Simulation summary

Q: What does r2SCAN+rVV10 give for YNiRh2Si2 in Imma, no. 74?
A: The density is 7.63 g/cm³, the energy above competing phases is 10 meV/atom, the cohesive energy is 6.10 eV/atom and the states at Fermi level is 0.32 per eV per atom.

Q: What does DFT-r2SCAN give for SrYbPbH2 in I4mm, no. 107?
A: The volume is 20.6 Å³ per atom.

Q: What does linear response in PBEsol give for Zr2Ge2SbTe in P4mm?
A: The electron-phonon coupling λ is 0.32.

Task: estimate the r2SCAN+rVV10 result for Na2AuSb in Cmcm, no. 63.
Answer: net moment 0.00 μB per atom

Task: estimate the r2SCAN+rVV10 result for Ca3Mg in Pm-3m, no. 221.
Answer: calculated band gap 0.00 eV

Task: estimate the DFT-HSE06 result for CeTi2O6 in C2/m, no. 12.
Answer: calculated band gap 3.80 eV
In the lab, it shows a band gap of 2.7 eV.

Task: estimate the DFT-r2SCAN result for Lu2B2N in R-3m (no spin).
Answer: density 10.71 g/cm³, cohesive energy 6.40 eV/atom and states at Fermi level 0.211 per eV per atom

Task: estimate the DFT-HSE06 result for Tl2GeF6 in P-3m1.
Answer: calculated band gap 5.92 eV

Task: estimate the a learned potential, harmonic, on a structure that the potential relaxed and DFT didn't result for CaMgV2O7 in C2, no. 5.
Answer: lowest optical phonon at Γ (negative if imaginary) by a learned potential 35 cm⁻¹, highest phonon at Γ without the LO shift by a learned potential 915 cm⁻¹, lowest phonon among the waves that double the cell (negative if imaginary) by a learned potential -30 cm⁻¹, most imaginary phonon (negative, or 0 if there is none) by a learned potential -43 cm⁻¹ and top of the phonon spectrum by a learned potential 998 cm⁻¹

Q: What does r2SCAN with independent particles and G0W0's gap give for Ba2CaSeO6 in Fm-3m, no. 225?
A: The electronic permittivity by independent particles is 3.54, the Abbe number is 56.4, the spread of the onset of absorption between polarisations is 0.00 eV and the absorption coefficient at 285 nm is 0.00 per μm.

Task: estimate the anisotropic Eliashberg theory in r2SCAN result for Ti4NbN5 in I4/m, no. 87.
Answer: superconducting temperature by anisotropic Eliashberg theory in r2SCAN 15.9 K

Q: What does DFT-r2SCAN give for silver gallium disulfide (AgGaS2) in C222, no. 21 (temperature: 300)?
A: The lattice thermal conductivity in its best direction at 300 K by the Boltzmann equation in r2SCAN is 1.11 W/(m K), the lattice thermal conductivity in its worst direction at 300 K by the Boltzmann equation in r2SCAN is 0.70 W/(m K), the ratio of the best direction's lattice thermal conductivity to the worst's at 300 K by the Boltzmann equation in r2SCAN is 1.58, the mean lattice thermal conductivity with one isotope of each element at 300 K by the Boltzmann equation in r2SCAN is 0.89 W/(m K), the mean width of the phonons, as a share of their frequency, in r2SCAN at 300 K is 3.4 % and the share of the lattice thermal conductivity that is tunnelling between modes in r2SCAN at 300 K is 18 %.